DFT results

cubic V₃W [Fm-3m, #225] | r2SCAN | wavelength of the dip in reflectivity 420 nm | R at the reflectance dip 52 %
tetragonal AsMnPt₅ [P4/mmm, #123] | r2SCAN | worst-axis ρ0λ 14.3 ×10⁻¹⁶ Ω m² | transport spin polarization Pt 36 %
trigonal AgBr₆KPu [P-31c, #163] | r2SCAN+rVV10 | m*_DOS (electrons) 13 m_e | effective density of states in the conduction band at 300 K 1.2e+21 cm^-3 | energy difference from the first conduction band to the next with the same spin 0.22 eV | hole effective mass mh* 9.1 m_e | hole DOS effective mass 6.6 m_e | effective density of states for holes at T = 300 K 4.3e+20 cm^-3
trigonal F₆Fr₂Pa [P-3m1, #164] | r2SCAN | electron effective mass m* 8.00 m_e
Gd3SnO [Pm-3m] | r2SCAN | density of states at the Fermi level with spin-orbit coupling 0.60 per eV per atom
rhombohedral CaF₆Ir [R-3, #148] | r2SCAN shifted to the HSE06 gap | long-wavelength limit of the optical refractive index n∞ 1.58 | electronic contribution to the dielectric constant 2.50 | index of refraction n for 589 nm light 1.71 | birefringence in the long-wavelength limit 0.029 | Δn(589 nm) 0.154 | optical absorption edge at 1 μm⁻¹ (direct transitions only) 2.20 eV
monoclinic Ba₂GeSb₂ [P2₁/c, #14] | HSE06 | calculated electronic band gap 0.68 eV
tetragonal EuF₈Li₂Y [I-4, #82] | r2SCAN shifted to the HSE06 gap | refractive index at 589 nm (E ⊥ c) 1.45 | nc(589 nm) 1.46
trigonal Cl₆NaThTl [P-31c, #163] | r2SCAN+rVV10 | thallium 6s occupation number per atom 2.0 | occupied Tl 6s band center relative to the valence band maximum -2.70 eV | thallium 6p occupation number per atom 0.7 | thorium 6d occupation number per atom 2.0 | thorium 5f occupation number per atom 0.6 | occupied Th 5f band center relative to the valence band maximum -1.58 eV
VNi14Sb [P4/mmm] | r2SCAN + SOC | vanadium orbital moment m_orb for S ∥ c -0.016 μB | orbital magnetic moment of vanadium with spins along the a axis -0.008 μB
monoclinic AsAuSb₂ [Cm, #8] | r2SCAN | atomic volume 24.1 Å^3/atom
rhombohedral Nb₆Zn₇ [R-3m, #166] | r2SCAN | D(EF) 0.35 per eV per atom